Computed values

PBE+D3(BJ) predicts that a two-dimensional structure of ordered GaTe0.5Se0.5 in R3m (2 layers thick) has a mean nearest-neighbor separation of 2.512 Å, an out-of-plane distance between the outermost atoms of 13.01 Å and a mean interlayer spacing ⟨d⟩ of 8.119 Å.

GGA-PBE predicts that the (001) surface of baddeleyite-type TaNO (d_slab = 5.1 Å) has a mean nearest-neighbor separation of 1.929 Å, a slab thickness between the outermost nuclei of 4.543 Å and a shortest interatomic distance of 1.909 Å.